Simulation summary

## polar α-In₂Se₃-type monolayer Ga₂Se₃ covered with a monolayer of HfSe₂, 1×1 stacked on 1×1, lattice mismatch accommodated by straining the polar layer, when its dipole moment, initially directed away from HfSe₂, is reversed
r2SCAN+rVV10 results
remark: not checked against measurements; rough, as the gap is nearly or fully closed
change in electrostatic potential difference (top vacuum minus bottom vacuum): 2.538 V

## monolayer ZrSe2 on a polar monolayer of α-In2Se3-type Ga2Se3, 1×1 on 1×1 cells, the polar layer strained to fit, as the polar layer's dipole switches from away from ZrSe2 to toward it
HSE06-D3(BJ) on r2SCAN+rVV10 geometries results
remark: not checked against measurements
change in electrostatic potential difference (top vacuum minus bottom vacuum): 2.592 V